When FeCu₂O₄ in Fd-3m is calculated with r²SCAN, the computed band gap is 0.00 eV.
We ran HSE06 on K2ZrSnS4 in P2/c and found that its computed band gap is 1.74 eV.
When K3AlV2O8 in P-3m1 is calculated with HSE06, the computed band gap is 4.91 eV.
We ran HSE06 on NbScBa₂O₆ in P-3m1 and found that its computed band gap is 4.15 eV.
When Ru₄VTi₂Si in P4/mmm is calculated with r²SCAN, the computed band gap is 0.00 eV.
When vacancy-ordered double perovskite cesium hexaiodohafnate is calculated with HSE06, the computed band gap is 3.18 eV.
We ran PBE on scandium oxide bromide in Pmmn and found that its computed band gap is 3.22 eV.
We ran PBE0 on AlYbLiF₆ in P-31c and found that its computed band gap is 3.75 eV.